A vacancy of Se next to interstitial H in zinc-blende ZnSe (space group F-43m) (charge +1, atom: Zn with 1 H at 1.78 Å and 3 Se at 2.45 to 2.55 Å, 1.8 Å from the defect) was studied in r2SCAN ΔSCF (remark: such values missed their lab check, which had only other elements), where its change in zinc 2p binding energy from its perfect-crystal value equals 0.50 eV, its initial-state term of ΔEB(Zn 2p) (defective minus perfect crystal) equals 0.47 eV and its final-state relaxation contribution to the Zn 2p BE shift from the perfect-lattice value equals 0.03 eV.

Within r2SCAN ΔSCF, the nearest metal to an H on metal at interstitial H (charge -1) in amorphous mixed oxide of indium, gallium and zinc in the atomic proportions 5:1:6 (remark: not checked against measurements; a learned potential made the glass; without the cell's charged background, about 0.2 eV higher per unit of positive charge; some sites include a lasting rearrangement of the glass; most sites probably have a lower form) is found to have a Zn 2p XPS binding energy shift from the zinc average of the defect-free film, mean of the 14 sites coordinated to 3 O and 1 H of 0.14 eV and a Zn 2p XPS binding energy shift from the zinc average of the defect-free film, mean of the 4 sites coordinated to 4 O and 1 H of 0.04 eV.

Within LAK ΔSCF on r2SCAN geometries, a Zn atom (neighbours O at 1.87, 1.95, 1.97 and 2.45 Å; nearest metal Zn at 2.74 Å; 2.5 Å from the defect) at an O vacancy (charge +2; the missing O was bonded to 4 Zn; nearest metals Zn at 2.3 Å, Zn at 2.5 Å, Zn at 2.7 Å, Zn at 2.7 Å and Ga at 3.3 Å) in non-crystalline Ga-Zn oxide of metal composition Ga:Zn = 1:1 (remark: not checked against measurements; a learned potential made the glass; without the cell's charged background, about 0.2 eV higher per unit of positive charge) is found to have a zinc 2p core-level binding energy minus its mean value in the film without defects of 0.66 eV.

A hydrogen interstitial defect complexed with a sodium-for-zinc substitution in zinc blende ZnS (space group F-43m) (charge 0, atom: Zn with 4 S at 2.28 to 2.40 Å and 1 Na at 2.84 Å, 2.8 Å from the defect) was studied in PBEsol ΔSCF on r2SCAN geometries (remark: such values missed their lab check, which had only other elements), where its change in zinc 2p binding energy from its perfect-crystal value equals 0.02 eV.

A Zn atom (neighbours O at 1.95, 1.97 and 2.04 Å; H at 1.71 Å; nearest metal Zn at 2.89 Å; 1.71 Å from the defect) at an O vacancy holding one H (charge -1; as H on metal; the missing O was bonded to 2 In and 2 Zn; nearest metals Zn at 1.9 Å, In at 2.1 Å, In at 2.3 Å, Zn at 2.7 Å and Zn at 3.2 Å) in non-crystalline In-Zn oxide of metal composition In:Zn = 1:2 was studied in LAK ΔSCF on r2SCAN geometries (remark: not checked against measurements; a learned potential made the glass; it may ionize in a larger cell; metals trap two of the electrons, and in HSE06 such forms are almost never as stable as charge +1; without the cell's charged background, about 0.2 eV higher per unit of positive charge), where its zinc 2p core-level binding energy minus its mean value in the film without defects equals 0.42 eV.

A Zn atom (neighbours O at 1.93, 2.04, 2.07, 2.22, 2.40 and 2.41 Å; nearest metal Ga at 2.98 Å) in non-crystalline Ga-Zn oxide of metal composition Ga:Zn = 5:1 (defect-free, quenched sample 3) was studied in LAK ΔSCF on r2SCAN geometries (remark: not checked against measurements; a learned potential made the glass), where its zinc 2p core-level binding energy minus its mean value in the film without defects equals 0.12 eV.

Within PBEsol ΔSCF on r2SCAN geometries, a zinc-for-indium substitution complexed with a gallium-for-indium substitution in bixbyite indium oxide (space group Ia-3) (charge -1, on the In site with 6 O at 2.18 Å and the In site with 6 O at 2.13 to 2.23 Å, atom: Zn with 6 O at 2.07 to 2.30 Å, part of the defect) (remark: such values missed their lab check, which had only other elements) is found to have a ΔEB(Zn 2p) relative to Zn_In (q = -1) of 0.10 eV.

A Zn atom (with a share of the trapped electrons; neighbours O at 1.96, 1.98 and 2.07 Å; nearest metal In at 2.62 Å; 3.88 Å from the defect) at interstitial H (charge -1; as a hydroxyl; nearest metals Zn at 2.5 Å, In at 2.6 Å, In at 2.6 Å, Zn at 2.7 Å and In at 2.9 Å) in amorphous In-Zn oxide (In:Zn = 2:1) was studied in LAK ΔSCF on r2SCAN geometries (remark: not checked against measurements; a learned potential made the glass; it may ionize in a larger cell; metals trap two of the electrons, and in HSE06 such forms are almost never as stable as charge +1; includes a lasting rearrangement of the glass; without the cell's charged background, about 0.2 eV higher per unit of positive charge), where its zinc 2p core-level binding energy minus its mean value in the film without defects equals -0.28 eV.